First-principles data

RPBE predicts that ordered Cd0.25Mg0.75S0.5Se0.5 in Cmm2 has a cell volume per atom of 26.4 Å3/atom.